DFT results

Cs2CaP4O12 (space group #82) | r²SCAN shifted to the HSE06 gap | direct absorption edge (α = 1 μm⁻¹): 8.15 eV | calculated onset energy in excess of the band gap Eg: 0.67 eV | direct absorption edge (α = 10 μm⁻¹): 8.70 eV | α_dir(589 nm): 0.00 per μm | theoretical maximum power conversion efficiency of a 0.5 μm thick solar cell from direct absorption: 0.0 %